Simulation summary

Interstitial helium (He_i) diffusion in TiSi in No. 62 (along [010], the fastest diffusion direction) was studied in r²SCAN + harmonic transition-state theory (remark: not checked against measurements), where its common logarithm of the diffusion constant in m² s⁻¹ at 100 °C equals -11.8, its common logarithm of the diffusion constant in m² s⁻¹ at 400 °C equals -9.7, its common logarithm of the diffusion constant in m² s⁻¹ at 800 °C equals -8.7, its activation energy for diffusion from the Arrhenius slope at 400 °C equals 0.35 eV and its base-10 logarithm of the Arrhenius prefactor for diffusion in m²/s at 400 °C equals -7.0.
Within r²SCAN-D4//ωB97X-D3(BJ), the gas-phase dissociative electron attachment e⁻ + MnCp(CO)2(NH3) → Mn(CO)2(NH3)⁻ + Cp (remark: not checked against measurements; the double hybrid and the other functionals disagree; a ground state's spin is unsure) is found to have a 0 K thermochemical limit for the reaction of 3.64 eV.
The reaction Si3H8(g) + H* → Si2H5* + SiH4(g) (exchange with a surface group; the molecule's Si atom gives one of its own H atoms to the leaving group, and takes the surface's) at a surface Ge atom on H-passivated Ge(001)-(2×1) (slab model with a 2.56 nm² lateral cell) was studied in transition-state theory on ωB97M-V//r²SCAN+rVV10 with a CCSD(T) cluster correction (remark: not checked against measurements), where its log rate (base 10, s⁻¹ per free site) with the gas at 1 Torr as the initial state, at 300 °C equals -11.3, its log rate (base 10, s⁻¹ per free site) with the gas at 1 Torr as the initial state, at 400 °C equals -9.4, its log rate (base 10, s⁻¹ per free site) with the gas at 1 Torr as the initial state, at 500 °C equals -7.9, its log10[k(300 °C)/s⁻¹], starting from the adsorbed state equals -4.3, its log10[k(400 °C)/s⁻¹], starting from the adsorbed state equals -1.7 and its log10[k(500 °C)/s⁻¹], starting from the adsorbed state equals 0.2.
A C atom (bonded to H, O and 2 C) of intact adsorbed iPrOH on clean hexagonal La2O3(0001) (adsorbed at an areal density of 0.83/nm²) was studied in r²SCAN ΔSCF on r²SCAN+rVV10 geometries (remark: not checked against measurements; a little less sure, as it converged slowly), where its C 1s XPS binding-energy shift vs. the C with H, O and 2 C neighbors in gas-phase isopropanol equals -1.14 eV and its final-state (screening) part of the C 1s shift (relative to C bonded to H, O and 2 C in gaseous iPrOH) equals -1.26 eV.
Al(N(CH3)2)(CH3)(ads) → Al(CH3)(ads) + N(CH3)2(ads) on D0₂₃ ZrAl3(110) (Al-terminated) was studied in rev-vdW-DF2 (remark: this method puts whole depositions too far uphill), where its ΔE_rxn (species adsorbed separately) equals -0.07 eV.
Within HISS, a Ge dangling bond (backed by two O and one Ge) with P in place of the Ge near the interface of GeO2 on Ge(001) (model 2) (at a depth of 1.2 Å in amorphous GeO2 from interface 1) (remark: one site in one model; the defect moves or rebonds away from this site; its depth differs with its charge; the same calculation in HSE06 missed its lab check) is found to have a +2/0 CTL with respect to the VBM of Ge of 0.24 eV.
Within rev-vdW-DF2//r²SCAN+rVV10, the ligand transfer F* + Hacac → acac* + HF, which hands acac to a top Li atom (originally bonded to 5 F) on LiF(100) (1.18 nm² cell) (remark: not checked against measurements) is found to have an adsorption energy before reaction (negative if bound) of -0.50 eV.
Within HSE06, a silver interstitial in corundum (Al2O3) (net magnetization 0 μB (q = +1), 1 μB (q = 0)) (remark: the same atoms are lower as another defect; one charge is never the lowest (negative U)) is found to have an E(0/+1) - E_VBM of 6.90 eV and an E_CBM - E(0/+1) of 1.21 eV.
Within RPBE//rev-vdW-DF2, atomic O adsorbed on Al/Cu-terminated η2-CuAl(001) (axes b < c < a) (remark: the same calculation in rev-vdW-DF2 missed its lab check) is found to have a formation energy w.r.t. H2O(g) + H2(g) of -0.94 eV.
Within r²SCAN with HSE06 band edges, tin incorporated on the phosphorus sublattice in GaAl3P4 in No. 215 (ordered alloy, under the most favorable growth conditions for the defect, Δμ_Sn = 0 eV and Δμ_P = -1.05 eV relative to the elemental phases) (remark: the defect may not keep this charge in a larger cell; an unsure finite-size correction; not checked against measurements) is found to have a formation energy E_f of the defect with charge +3 for a Fermi level at the top of the valence band of 1.97 eV.
A neutral Sb atom on N's site in H-covered AlN(0001)-2×2 with N adatoms (simulation box cross-sectional area: 1.00 nm2) was studied in r²SCAN+rVV10 (remark: charges from the smooth valence density), where its Bader charge of the Sb atom (in the sixth atomic layer) equals -2.10 e.
Within LAK on r²SCAN geometries, an O atom (bonded to 2 In and 1 Ga; 3.70 Å from the defect) at an O vacancy holding one H (charge +1; as H on metal; the missing O was bonded to 1 Ga and 3 Zn; nearest metals Zn at 2.0 Å, Zn at 2.2 Å, Ga at 2.3 Å, Zn at 2.7 Å and Zn at 3.3 Å) in amorphous oxide with a metal composition of In:Ga:Zn = 2:1:2 (remark: such values missed their lab check; a learned potential made the glass) is found to have an oxygen-17 quadrupolar coupling C_Q of 4.96 MHz.
Arsenic incorporated on the oxygen sublattice in baddeleyite-type HfO2 (4e site, 3 Hf + 1 O neighbors, mean distance 2.19 Å) was studied in r2SCAN, where its number of unpaired electrons (q = -3) equals 0.0.
Within HSE06, platinum incorporated on the germanium sublattice in tetragonal GeO2 (net magnetization 1 μB (q = +1), 0 μB (q = 0)) is found to have a ΔQ (+1/0) of 0.83 amu^½ Å and a largest atomic displacement between the +1 and 0 charge states of 0.05 Å.
A self-supporting film (orientation (10-10), thickness 1.62 nm) of NbSi2 in No. 180 ([1-210] transport at 300 K, 23-atomic-layer slab with two Si-terminated surfaces, each cleaved 0.66 Å above the underlying Si layer, from projections onto atom-centered spheres) was studied in r2SCAN, where its layer-resolved ballistic conductance fraction (layer 13 from the top, Si plane) equals 0.8 %, its layer-resolved ballistic conductance fraction (layer 14 from the top, Si plane) equals 0.5 %, its layer-resolved ballistic conductance fraction (layer 15 from the top, Nb plane) equals 14.4 %, its layer-resolved ballistic conductance fraction (layer 16 from the top, Si plane) equals 0.6 %, its layer-resolved ballistic conductance fraction (layer 17 from the top, Si plane) equals 1.1 % and its layer-resolved ballistic conductance fraction (layer 18 from the top, Nb plane) equals 7.2 %.
the reaction Ru(Me-amd)2(CO)2* → Ru(Me-amd)2(CO)* + CO* on Ru(0001) (Me-amd: N,N'-dimethylacetamidinate) was studied in rev-vdW-DF2 (remark: this method puts whole depositions too far uphill), where its ΔE_rxn (species adsorbed separately) equals -0.34 eV.
Within HSE06-D3(BJ)//r²SCAN+rVV10, the etch step (*O)3Si(OH) + HCl(g) → (*O)3SiCl + H2O(g) (HCl replacing OH) on amorphous SiO2 surface with OSiMe3 and OH coverages of 2.1 and 2.1 nm⁻², respectively (Si site with initial Si-O bond lengths of 1.60, 1.61, 1.62 and 1.65 Å, cleavage of the 1.62 Å bond, 1.45 nm² surface cell) (remark: not checked against measurements; one patch of a glass that a learned potential made; one site of one small amorphous model) is found to have a reactant adsorption energy (negative if bound) of -0.30 eV, an E(separated products) − E(separated reactants) of 0.30 eV, a ΔE_rxn from isolated reactants to adsorbed products (before desorption) of 0.44 eV and an energy required to desorb the volatile reaction product of -0.14 eV.
The recoil ejection of Mo from the surface of initially bare Mo(110), then modified (added S: 1.2 per nm²) (kick along the outward normal to the Mo atom, which has 10 Mo-Mo and 1 Mo-S bonds to the surface and lies 1.66 Å below the highest atom, 0.84 nm² cell at 0 K, one trajectory after a recoil of 7.748 eV) was studied in r²SCAN molecular dynamics, where its force on Mo at 14.56 fs (positive back toward the surface) equals 2.72 eV/Å, its force on Mo at 27.2 fs (positive back toward the surface) equals 2.71 eV/Å, its force on Mo at 44.22 fs (positive back toward the surface) equals 2.18 eV/Å, its force on Mo at 63.65 fs (positive back toward the surface) equals 2.08 eV/Å, its force on Mo at 82.48 fs (positive back toward the surface) equals 1.94 eV/Å and its force on Mo at 112.13 fs (positive back toward the surface) equals 1.43 eV/Å.
calcium-doped Hf0.5Zr0.5O2 in the polar Pca2_1 phase, Ca on 6.25% of cation sites with compensating V_O on 3.12% of O sites (lattice-matched to the polar phase's (001) plane under 0% biaxial strain, own minimum-energy orientation, cation disorder from a single Hf15Zr15Ca2O62 SQS) was studied in LDA (remark: not checked against measurements), where its smallest pseudocubic lattice constant equals 5.002 Å, its intermediate-length cell edge in the pseudocubic setting equals 5.055 Å and its max(apc, bpc, cpc) equals 5.201 Å.
H interstitial in amorphous In-Hf-O (In:Hf = 5:1) (EF = E_CBM, μ = ½E(H2)) was studied in HSE06 (relaxed in HSE06) (remark: a learned potential made the glass; the activation energy is too high, to judge by measurements on In-Ga-Zn oxides), where its SD over samples of E_f,min + Em,LR, q = +1 equals 0.07 eV.
In2O3 (Ia-3) with Hf on 1.56% of the In sites (4.8×10²⁰ cm⁻³) (periodic array of neutral dopants, site beside 6 O, at the undoped r2SCAN lattice, a competing form, moved to the site beside 6 O, site symmetry -3) was studied in r2SCAN (remark: not checked against measurements), where its energy relative to the preferred form with site symmetry 2 equals 0.15 eV, its average bond length around Hf equals 2.093 Å and its displacement of the Hf atom from its ideal lattice site equals 0.00 Å.
the breaking of the Si-Ge bond in a cluster model of SiGe, SiH2(OH)-Ge(SiH3)3, on reaction with F⁻ in the aqueous phase (associative pathway, 3 additional explicit waters, etchant concentration 1 mol/L) was studied in ωB97M-V/C-PCM//B3LYP-D4 (remark: this method missed its lab check; ωB97M-V's barriers for Ge and SiGe are far above those from measured etch rates), where its Gibbs free energy of activation ΔG‡ at 25 °C for the greatest climb from the reactants or any previously reached minimum equals 33.4 kJ mol⁻¹ and its log10(k_Eyring/s⁻¹) per bond at 25 °C with 1 mol/L etchant equals 6.9.
Within HSE06 + one-dimensional multiphonon theory, Hf on In's site next to a vacancy of Ga in InGaZnO4 in P2/m (with its cations ordered, on the In site with 6 O neighbours at a mean 2.19 Å, net spin 2 μB at charge 0 and 1 μB at charge -1) (remark: one charge is never the lowest (negative U); from an extrapolated curve; such values missed their lab check badly, and real capture can be far faster) is found to have a direct multiphonon electron capture cross-section at 300 K, charge state 0 of 2.1e-17 cm², a direct multiphonon electron capture cross-section at 150 K, charge state 0 of 8.7e-18 cm², a direct multiphonon electron capture cross-section at 450 K, charge state 0 of 3.8e-17 cm², an electron capture coefficient Cn at 300 K by direct multiphonon capture, initial charge state 0 of 4.9e-10 cm³/s and a thermal activation energy of σn near 300 K, electron capture at q = 0 of 0.04 eV.
A defect pair of indium incorporated on the tin sublattice and gallium incorporated on the tin sublattice in rutile SnO2 in No. 136 (charge -1, spin 1/2, about Cs symmetry, nucleus: Sn with 6 O at 2.01 to 2.16 Å, 2.16 Å from the atom with the most spin) was studied in DD-PBE0 on HSE06 geometries (remark: the isotropic part lacks core polarization), where its ¹¹⁹Sn isotropic hyperfine parameter equals 140 MHz and its ¹¹⁹Sn dipolar hyperfine coupling T (A∥ = a_iso + 2T) equals 6.81 MHz.